1. Co2Si as a non-crystalline solid, quenched melt, initial moments set parallel: r2SCAN on PBEsol geometries (remark: this functional tends to overestimate metals' moments; a learned potential made the glass) average absolute atomic magnetic moment 0.71 μB, maximum local moment size 1.86 μB
2. non-crystalline In-Ga oxide of metal composition In:Ga = 3:1, Ga atom (bonded to 4 O; 3.57 Å from the defect) at an O vacancy (charge +2; the missing O was bonded to 3 In; nearest metals In at 2.5 Å, In at 2.6 Å, In at 2.9 Å, Ga at 3.1 Å and In at 3.2 Å): LAK on r2SCAN geometries (remark: such values missed their lab check; a learned potential made the glass; includes a lasting rearrangement of the glass) nuclear quadrupole coupling constant C_Q of ⁷¹Ga -21.3 MHz
3. amorphous In-Ga-Zn-O (In:Ga:Zn = 2:3:1), Ga atom (bonded to 4 O; to 5 O without the defect; 3.54 Å from the defect) at interstitial H (charge -1; as H on metal; nearest metals Ga at 1.5 Å, Ga at 2.4 Å, Ga at 2.8 Å, Ga at 3.1 Å and Ga at 3.3 Å): DFT-r2SCAN (remark: not checked against measurements; a learned potential made the glass; usually not the lowest form at this charge; includes a lasting rearrangement of the glass; without the cell's charged background, about 0.2 eV higher per unit of positive charge; with the core hole its sign may differ) initial-state Ga 1s core-level shift (CLS) from the mean Ga binding energy in the defect-free film -0.06 eV, initial-state Ga 1s core-level shift (CLS) from the same atom's binding energy in the pristine structure -0.16 eV
4. otherwise H-passivated Ge(001)-2×1 surface, reaction SiH2Cl2(g) → SiHCl2* + H* (dissociative adsorption; SiHCl2 goes to the Sn atom and H to the Ge atom) at the two atoms of one dimer (bare Ge and bare Sn), surface cell area 2.56 nm²: RPBE//r2SCAN+rVV10 (remark: not checked against measurements; one fragment hasn't reached its own site; other bonds change too; the product isn't quite the equation's) reaction energy with the separated reactants as the zero of energy, to the product 0.41 eV
5. amorphous Ga2O3, O atom (bonded to 3 Ga; 3.11 Å from the defect) at an O vacancy holding one H (charge +1; as H on metal; the missing O was bonded to 3 Ga; nearest metals Ga at 1.7 Å, Ga at 1.9 Å, Ga at 2.8 Å, Ga at 2.9 Å and Ga at 3.2 Å): HSE06 on r2SCAN geometries (remark: such values missed their lab check; a learned potential made the glass) nuclear quadrupole coupling constant C_Q of ¹⁷O 6.33 MHz
6. interstitial C near the polar-face SiO2/4H-SiC interfaces, model 3, 0.9 Å into the amorphous SiO2 from interface 1, the Si face, (0001), of 4H-SiC against SiO2, bonded to 1 C + 1 H at charge +2, bonded to 1 C + 1 H + 1 Si at charge -2: DFT-HSE06 (remark: one site in one model; shallow levels aren't counted; the defect moves or rebonds away from this site) stable charge state in the p-type limit (E_F at the top of the 4H-SiC valence band) 2 e, equilibrium defect charge with E_F aligned to the bottom of the conduction band of 4H-SiC 0.00 e
7. amorphous In-Ga-Zn-O (In:Ga:Zn = 1:4:1), O atom (bonded to 2 In and 2 Ga; 3.69 Å from the defect) at interstitial H (charge -1; as a hydroxyl; nearest metals Ga at 2.2 Å, Ga at 2.7 Å, Ga at 2.7 Å, Ga at 2.8 Å and In at 3.0 Å): LAK on r2SCAN geometries (remark: such values missed their lab check; a learned potential made the glass; metals trap two of the electrons, and in HSE06 such forms are almost never as stable as charge +1; includes a lasting rearrangement of the glass) nuclear quadrupole coupling constant C_Q of ¹⁷O 4.07 MHz
8. F-terminated monoclinic HfO2(001) (7.6 bridging F/nm²), O atom (bonded to C, and to Hf of the surface) of intact adsorbed CO2, surface coverage 0.95 nm⁻²: PBEsol ΔSCF on r2SCAN+rVV10 geometries (remark: its lab check passed, but had no case like this; one of several forms of this termination; the surface is metastable, as it has a lower form) O 1s BE (vs. E_vac of the adsorbate-free surface, one-point calibration to experiment) 540.98 eV, ΔE_B(O 1s) relative to the substrate line 4.46 eV
9. non-crystalline Ga-Zn oxide of metal composition Ga:Zn = 5:1, Ga atom (with a share of the trapped electrons; neighbours O at 1.85, 1.94, 2.01 and 2.19 Å; nearest metal Ga at 2.49 Å; 1.51 Å from the defect) at an O vacancy (charge 0; the missing O was bonded to 3 Ga; nearest metals Ga at 1.5 Å, Ga at 1.5 Å, Ga at 2.0 Å, Ga at 3.2 Å and Zn at 3.3 Å): DFT-r2SCAN (remark: not checked against measurements; a learned potential made the glass; with the core hole its sign may differ) initial-state Ga 1s core-level shift (CLS) from the mean Ga binding energy in the defect-free film -0.32 eV, initial-state Ga 1s core-level shift (CLS) from the same atom's binding energy in the pristine structure -0.45 eV
10. Ir(111) with a quarter monolayer of O adsorbed at fcc hollows in a (2×2) pattern, Si atom (bonded to 3 H and N) of intact adsorbed SiH3(NEt2), surface coverage 0.98 nm⁻²: RPBE ΔSCF on r2SCAN+rVV10 geometries (remark: its lab check passed, but had no case like this; at best metastable, as a reacted form is lower) Si 2p3/2 binding energy (referenced to the Fermi level, calibrated to one measured line) 100.76 eV
11. Si(100)(2×1)-Cl, one Cl per dimer atom, with F substituted for Cl at 3.4 nm⁻², one impact of a neutral 25 eV Ar atom, at normal incidence onto a 0 K slab, aimed 0.1 Å from the highest Si, flight line 0.58 Å from F (1.5 Å above the top) and 0.10 Å from Si (at the top), depth below the top host atom, heights above it negative: r2SCAN molecular dynamics (remark: one trajectory, not a mean) net potential-energy increase ΔE_p after 43.3 fs 5.59 eV, net potential-energy increase ΔE_p after 63.8 fs 8.35 eV, net potential-energy increase ΔE_p after 144.5 fs 17.95 eV, net potential-energy increase ΔE_p after 210.5 fs 16.20 eV, net potential-energy increase ΔE_p after 240.5 fs 13.32 eV, net potential-energy increase ΔE_p after 301 fs 12.00 eV
12. GaN, defect pair of a gallium vacancy defect and a substitutional scandium impurity at the gallium site, charge -1, spin 1, about Cs symmetry, nucleus: Ga with 4 N at 1.92 to 1.94 Å, 1.93 Å from the atom with the most spin, mean of 2 alike: PBEsol on HSE06 geometries (remark: the isotropic part lacks core polarization) A_iso(⁶⁹Ga) -39.7 MHz, ⁶⁹Ga anisotropic hyperfine parameter b (A∥ = a + 2b) 1.61 MHz
13. gaseous HfF4, name: hafnium tetrafluoride: binary-encounter-Bethe (BEB) theory on G0W0 levels//ωB97X-D3(BJ) (remark: not checked against measurements) total electron ionization (EI) cross-section maximum 8.18 Å², electron energy at the ionization cross section maximum 116 eV
14. non-crystalline In-Zn oxide of metal composition In:Zn = 5:1, O atom (bonded to 4 In and 1 Zn; 3.44 Å from the defect) at an O vacancy holding one H (charge +1; as H on metal; the missing O was bonded to 2 In and 1 Zn; nearest metals Zn at 1.9 Å, In at 2.2 Å, In at 2.5 Å, Zn at 3.2 Å and In at 3.2 Å): HSE06 on r2SCAN geometries (remark: such values missed their lab check; a learned potential made the glass) nuclear quadrupole coupling constant C_Q of ¹⁷O -2.54 MHz
15. wurtzite ZnO in P63mc, N on O's site next to S on O's site, charge -1, C1 symmetry, atom: the defect's N, with 4 Zn as neighbours: DFT-r2SCAN largest eigenvalue of the on-site force-constant matrix (all other atoms held fixed) 20.3 eV/Å², self-force constant along the middle principal axis with the rest of the lattice frozen 18.5 eV/Å², on-site force constant along the softest direction (all other atoms fixed) 17.9 eV/Å²
16. Mo3Si in Pm-3n, Ni migration by the vacancy mechanism, on Mo's site, paired with a vacancy of Mo: optB86b-vdW on r2SCAN geometries (remark: not checked against measurements; an upper bound; activation energies built on it missed their lab check) 3D migration barrier 1.96 eV, highest saddle-point energy for solute jumps, relative to the most stable solute–vacancy pair 0.94 eV
17. alpha-quartz GeO2, oxygen vacancy defect, total spin moment of 1 μB in the +1 charge state and 0 μB in the 0 charge state, with a metastable structure in the +1 charge state: HISS (remark: one charge is never the lowest (negative U); this method missed its lab check) transition level ε(1+/0) measured from the VBM 1.75 eV, transition level ε(1+/0) measured down from the CBM 5.16 eV
18. the first transition state in the aqueous cleavage of the Si-Si bond of SiH(NH2)2-SiH3 (a cluster model of silicon-rich nitride) by F⁻, 3 further explicit waters, etchant at 1 mol/L, associative path; at this point: Si-F forms: ωB97M-V/SMD//B3LYP-D4 Wiberg bond index of the Si–Si bond to the leaving group 0.92, IAO partial charge of the central Si 1.11 e, IAO charge on the leaving Si 0.32 e, Wiberg index for the partially formed Si-F bond 0.17
19. amorphous In-Ga-Zn oxide (In:Ga:Zn = 1:3:6), O atom (bonded to 2 In and 2 Zn; 3.85 Å from the defect) at interstitial H (charge -1; as H on metal; nearest metals Zn at 1.6 Å, Zn at 1.9 Å, Zn at 2.7 Å, Ga at 2.9 Å and Zn at 3.3 Å): DFT-r2SCAN (remark: not checked against measurements; a learned potential made the glass; usually not the lowest form at this charge; includes a lasting rearrangement of the glass; without the cell's charged background, about 0.2 eV higher per unit of positive charge; with the core hole its sign may differ) initial-state O 1s core-level shift (CLS) from the mean O binding energy in the defect-free film 0.03 eV, initial-state O 1s core-level shift (CLS) from the same atom's binding energy in the pristine structure -0.18 eV
20. AlN, defect pair of a substitutional zinc impurity at the aluminum site and a substitutional calcium impurity at the aluminum site, q = 0, S = 1, approximate C1 symmetry: DFT-HSE06 summed spin population Σρ(Al) 0.00 electrons, summed spin population Σρ(Ca) 0.09 electrons, summed spin population Σρ(N) 1.90 electrons, summed spin population Σρ(Zn) 0.02 electrons
21. the reaction RhCl(PF3)2* → Rh(PF3)2* + Cl* on Rh(111) precovered with 11.4 Al per nm², 1.57 nm² cell: r2SCAN+rVV10//rev-vdW-DF2 (remark: the same calculation in rev-vdW-DF2 missed its lab check on clean surfaces' barriers; the surface itself rearranges; counts from the reactant's rearranged layer; the top may be too high, as its layer is in a higher form than the reactant's; the search may have missed a lower arrangement of the layer; the slab's lower magnetic state isn't used) saddle-point energy with respect to the gaseous reactant -4.74 eV
22. m-ZrO2, defect pair of an oxygen vacancy defect and a substitutional aluminum impurity at the zirconium site, charge +2, spin 1/2, on the O site with 3 Zr at a mean 2.09 Å, about C1 symmetry, nucleus: Zr with 7 O at 2.04 to 2.30 Å, 4.35 Å from the atom with the most spin: PBEsol on HSE06 geometries (remark: the isotropic part is numerically unsure by about 3 MHz; the isotropic part lacks core polarization) isotropic ⁹¹Zr HFCC -6.23 MHz
23. amorphous In-Zn oxide (In:Zn = 1:2), O atom (bonded to 1 In and 3 Zn; 3.50 Å from the defect) at an O vacancy (charge 0; the missing O was bonded to 4 Zn; nearest metals Zn at 1.6 Å, Zn at 1.7 Å, Zn at 1.8 Å, Zn at 2.4 Å and Zn at 3.4 Å): LAK on r2SCAN geometries (remark: such values missed their lab check; a learned potential made the glass) nuclear quadrupole coupling constant C_Q of ¹⁷O 2.96 MHz
24. associated product pair Cu(acac)I + SiH2IOC(CH3)(CHC(CH3)(O)) of the gas-phase ligand exchange between Cu(acac)2 and SiH2I2, doublet; acac: acetylacetonate: ωB97X-D3(BJ) silicon–oxygen distance for the bond that the reaction forms 1.72 Å, Mayer bond order (MBO) of the Si–O bond created during the reaction 1.60
25. Ru(0001) with no preadsorbed species, band of the W-C stretch of C bonded to O, two Ru and W (mixed with the W-C stretch of C bonded to O and W; one mode per cell) at the reacting site after the step W(CO)5* → W(CO)4* + CO* (earlier: W(CO)6 dissociates at its bond to CO), 1.0 nm² supercell: rev-vdW-DF2 (remark: the product may have lower forms) average length of the stretching bonds 2.060 Å
26. wurtzite CdSe (P6₃mc) in which I replaces 6.25% of the Se atoms, a dopant density of 1.1×10²¹ cm⁻³, ordered neutral dopants, r2SCAN+rVV10 lattice parameters of the pristine host, spin-orbit coupling neglected: HSE06 on r2SCAN geometries (remark: this method missed its lab check) optical band gap widening of the undoped host with the same number of electrons in the rigid-band model 1.606 eV, m*_opt (undoped host, rigid bands, same electron concentration) 0.443 mₑ, unscreened plasma frequency ħω_p (rigid-band model of the undoped host, same electron density) 1.85 eV
27. gaseous WCl4Br, name: bromotetrachlorotungsten: binary-encounter-Bethe (BEB) theory on G0W0 levels//ωB97X-D3(BJ) (remark: not checked against measurements) total electron ionization (EI) cross-section maximum 22.8 Å², electron energy at the ionization cross section maximum 67 eV
28. Bi adatom on Pt(100): r2SCAN+rVV10 (remark: this method missed its lab check on barriers) ΔE_hop, easy direction 1.067 eV
29. gaseous Co(OSi(OH)3)Cp: PBE0-D3(BJ)//ωB97X-D3(BJ) doublet energy relative to the quartet state 38.3 kJ/mol
30. bare (0001)-oriented titanium surface, surface Ti atom (bonded to 9 Ti, and to C of the adsorbate; level with the adsorbate-free surface's top heavy atom) beside reacted SiMe3(NMe2) (split into C5H14NSi (on Ti) and H (on Ti)), surface coverage 0.84 nm⁻²: PBEsol ΔSCF on r2SCAN+rVV10 geometries (remark: its lab check passed, but had no case like this; other products may be lower) Ti 2p3/2 binding energy (referenced to the Fermi level, calibrated to one measured line) 453.69 eV, ΔE_B(Ti 2p3/2) relative to the substrate line -0.04 eV
31. AlH2(CH2CHCH2) adsorbed on the (100) facet of NiAl with Al as the terminating layer: RPBE//rev-vdW-DF2 (remark: the same calculation in rev-vdW-DF2 missed its lab check on binding energies; some starts fell apart, so it may be short-lived) free energy of adsorption with harmonic vibrational contributions at 200 °C and 10 Pa -0.87 eV, free energy of adsorption with harmonic vibrational contributions at 300 °C and 10 Pa -0.57 eV, free energy of adsorption with harmonic vibrational contributions at 400 °C and 10 Pa -0.26 eV
32. F-43m GaSb with [Se_Sb] = 1.1×10²¹ cm⁻³ (6.25% of Sb sites), ordered neutral dopants, r2SCAN+rVV10 lattice parameters of the pristine host, spin-orbit coupling neglected: HSE06 on r2SCAN geometries (remark: not checked against measurements) n/N_D 1, calculated band gap of the pristine host 0.838 eV